According to vdW-DF-cx, V2AlC [R-3m, No. 166] (remark: doubtful: it includes the strain energy of another functional's geometry) has a total energy with respect to the P63/mmc structure of 89.31 meV/atom. At the PET-OMat-S (machine-learned potential) level, Co2Sn3 [R-3c, No. 167] shows a total energy with respect to the P63/mmc structure of -0.96 meV/atom. According to HISS, NbS2 [Pa-3, No. 205] (remark: doubtful: it includes the strain energy of another functional's geometry) has a total energy with respect to the P63/mmc structure of 453.7 meV/atom. At the HSE06 hybrid DFT level, L12 TiNi3 (remark: doubtful: it includes the strain energy of another functional's geometry) shows a total energy with respect to the P63/mmc structure of 19.77 meV/atom. According to PET-OMat-S (machine-learned potential), BaSn [P4/mmm, No. 123] has a total energy with respect to the P63/mmc structure of -19.47 meV/atom. At the rSCAN level, face-centered cubic Pd (remark: doubtful: it includes the strain energy of another functional's geometry) shows a total energy with respect to the P63/mmc structure of -14.69 meV/atom. According to AM05, ordered YTe0.5S0.5 [R-3m, No. 166] (remark: doubtful: it includes the strain energy of another functional's geometry) has a total energy with respect to the P63/mmc structure of 43.58 meV/atom. According to RPA@r2SCAN, IrSn [R-3m] has a total energy with respect to the P63/mmc structure of 311.4 meV/atom. According to r2SCAN meta-GGA, HgTe [F-43m, No. 216] has a total energy with respect to the P63/mmc structure of -143.0 meV/atom. According to r2SCAN meta-GGA, wurtzite HgSe has a total energy with respect to the P63/mmc structure of -101.7 meV/atom. At the optB86b-vdW level, monoclinic InSe [C2/m] (remark: doubtful: it includes the strain energy of another functional's geometry) shows a total energy with respect to the P63/mmc structure of 1.87 meV/atom. According to HSE06 hybrid DFT, Sc3Ga [Immm, No. 71] (remark: doubtful: it includes the strain energy of another functional's geometry) has a total energy with respect to the P63/mmc structure of -30.43 meV/atom. At the SevenNet-l3i5 (machine-learned potential) level, SrPd2In [Pmma, No. 51] (remark: doubtful: it relaxed to a cell whose proportions differ from the given one's by over 8%) shows a total energy with respect to the P63/mmc structure of 47.35 meV/atom. According to r2SCAN meta-GGA, Pt2Sn3 [R-3c, No. 167] has a total energy with respect to the P63/mmc structure of 53.48 meV/atom. According to BLYP, CaCuBi [P6_3mc, No. 186] (remark: doubtful: it includes the strain energy of another functional's geometry) has a total energy with respect to the P63/mmc structure of 6.91 meV/atom. At the DFT-LDA level, Mn3Sn [Fm-3m, No. 225] (remark: not the ground state; doubtful: it includes the strain energy of another functional's geometry) shows a total energy with respect to the P63/mmc structure of 89.00 meV/atom. At the LDA (VWN) level, LiO [P6_3/mmc, No. 194] (hexagonal wurtzite as starting point) (remark: doubtful: it includes the strain energy of another functional's geometry) shows a total energy with respect to the P63/mmc structure of 574.5 meV/atom. According to HISS, UPdSn [P6/mmm, No. 191] (remark: doubtful: it includes the strain energy of another functional's geometry) has a total energy with respect to the P63/mmc structure of 380.9 meV/atom. According to DFT (PBEsol), CaH2 [Fm-3m, No. 225] has a total energy with respect to the P63/mmc structure of 3.08 meV/atom. At the HSE06 hybrid DFT level, MoN [F-43m, No. 216] (remark: doubtful: it includes the strain energy of another functional's geometry) shows a total energy with respect to the P63/mmc structure of 482.7 meV/atom.